Computed values

At the HSE06-D3(BJ) on r²SCAN+rVV10 geometries level, a bilayer of GaSe-type GaInS2 (S-In-Ga-S from the bottom) on HfSe2 sliding from AbC AbbA to AbC BccB stacking (anion positions in capital letters, lowest plane first, strained to remove the lattice mismatch) (remark: not checked against measurements) shows a change in the electrostatic potential discontinuity, top-side minus bottom-side vacuum of -33.6 mV and a switchable out-of-plane polarization P_2D (half the absolute change in dipole per area) of 0.149 pC/m.
According to rev-vdW-DF2, a bilayer of H-MoSTe (S-Mo-Te from the bottom) sliding from AbA BcB to AbA CaC stacking (stacking listed bottom to top, anions in uppercase) (remark: not checked against measurements; rough, as the gap is nearly or fully closed) has a change in the electrostatic potential discontinuity, top-side minus bottom-side vacuum of 36.3 mV and a switchable out-of-plane polarization P_2D (half the absolute change in dipole per area) of 0.161 pC/m.
According to HSE06-D3(BJ) on r²SCAN+rVV10 geometries, a bilayer of GaSe-type Ga2SSe (S-Ga-Ga-Se from the bottom) on ZrS2 sliding from AbC AccA to AbC BaaB stacking (anion positions in capital letters, lowest plane first, strained to remove the lattice mismatch) (remark: not checked against measurements) has a change in the electrostatic potential discontinuity, top-side minus bottom-side vacuum of -25.0 mV and a switchable out-of-plane polarization P_2D (half the absolute change in dipole per area) of 0.111 pC/m.